First-principles data

formula  case  functional  remark  result
a free-standing (110) film of 2 cation layers cut from polar orthorhombic (Pmn21) HfO2  indexed on a 3.4 × 5.1 × 3.8 Å cell, bare  r²SCAN+rVV10  not checked against measurements  effective coordination number (ECN) in cation layer 1 from the surface, top and bottom averaged 5.7
a free-standing (211) film of 5 cation layers cut from antipolar orthorhombic (Pbca) ZrO2  indexed on a 10.1 × 5.3 × 5.1 Å cell, bare  r²SCAN+rVV10  not checked against measurements  effective coordination number (ECN) in cation layer 1 from the surface, top and bottom averaged 5.7; effective coordination number (ECN) in cation layer 2 from the surface, top and bottom averaged 6.8; effective coordination number (ECN) in cation layer 3 from the surface, top and bottom averaged 6.8
free-standing (101) slab of tetragonal (P42/nmc) Hf0.5Zr0.5O2 with 5 cation layers  orientation referred to a 3.6 Å × 3.6 Å × 5.2 Å cell, cation planes alternately Hf and Zr, 2 surface O per 45 Å² on each face replaced with 2 F apiece  r²SCAN+rVV10  not checked against measurements  cation layer 1 effective coordination number (layers numbered from the higher-vacuum-level side) 5.4; cation layer 2 effective coordination number (layers numbered from the higher-vacuum-level side) 6.2; cation layer 3 effective coordination number (layers numbered from the higher-vacuum-level side) 6.4; cation layer 4 effective coordination number (layers numbered from the higher-vacuum-level side) 6.3; cation layer 5 effective coordination number (layers numbered from the higher-vacuum-level side) 5.4